Computed values

| crystal | symmetry | method | result | experiment |
|---|---|---|---|---|
| InSiSe3 | R-3 | r2SCAN+rVV10 | density 5.05 g/cm³; energy above competing phases -53 meV/atom; cohesive energy 3.73 eV/atom | - |
| chalcopyrite zinc germanium phosphide | No. 122 | r2SCAN | density 4.17 g/cm³; energy above competing phases -40 meV/atom; cohesive energy 3.32 eV/atom | density = 4.17 g/cm³ (chalcopyrite) |
| tetragonal ZnAg2SiTe4 | No. 82 | r2SCAN | density 5.67 g/cm³; energy above competing phases -6 meV/atom | - |
| MgZnS2 | Pna21 | r2SCAN | density 3.02 g/cm³; energy above competing phases 23 meV/atom; cohesive energy 3.58 eV/atom | - |
| orthorhombic silicon monotelluride | No. 36 | r2SCAN+rVV10 | density 4.51 g/cm³; energy above competing phases 58 meV/atom; cohesive energy 3.68 eV/atom | - |
| orthorhombic GaAc4Si3 | No. 25 | r2SCAN | density 7.53 g/cm³; cohesive energy 4.51 eV/atom | - |
| orthorhombic GaMg2BiN4 | No. 31 | r2SCAN | density 5.90 g/cm³; energy above competing phases 229 meV/atom; cohesive energy 3.78 eV/atom | - |
| orthorhombic Ga2Ir | No. 70 | r2SCAN+rVV10 | density 11.47 g/cm³; energy above competing phases 147 meV/atom; cohesive energy 4.90 eV/atom; states at Fermi level 0.43 per eV per atom | - |
| rhombohedral AlAuSiO4 | No. 161 | r2SCAN | density 4.18 g/cm³; energy above competing phases 233 meV/atom; cohesive energy 5.56 eV/atom | - |
| monoclinic scandium tellurite | No. 14 | r2SCAN | density 4.82 g/cm³; energy above competing phases 7 meV/atom; cohesive energy 4.97 eV/atom | - |
| monoclinic ZrCu2Sr2S5 | No. 12 | r2SCAN | density 4.45 g/cm³; energy above competing phases -40 meV/atom; cohesive energy 4.82 eV/atom | - |
| tetragonal CuMn3Nd2Ge4 | No. 115 | r2SCAN | density 7.19 g/cm³; energy above competing phases 13 meV/atom; states at Fermi level 0.44 per eV per atom | - |
| monoclinic TiHf5C5 | No. 12 | r2SCAN | density 11.46 g/cm³; energy above competing phases 94 meV/atom; cohesive energy 7.72 eV/atom; states at Fermi level 0.29 per eV per atom | - |
| orthorhombic FeBi2Te4 | No. 62 | r2SCAN | density 7.31 g/cm³; energy above competing phases 122 meV/atom; cohesive energy 2.73 eV/atom | - |
| SmFe2Co2B | Cmm2 | r2SCAN | density 8.25 g/cm³; energy above competing phases 114 meV/atom; states at Fermi level 0.39 per eV per atom | - |
| tetragonal NbLaSi | No. 129 | rev-vdW-DF2 | density 6.36 g/cm³; energy above competing phases 32 meV/atom; states at Fermi level 0.69 per eV per atom | - |